First-principles data

With rev-vdW-DF2, we obtain for NbPt2Se4Te2 (space group Cm) a mean distance from the Nb site to its 8 nearest neighbours of 2.774 Å.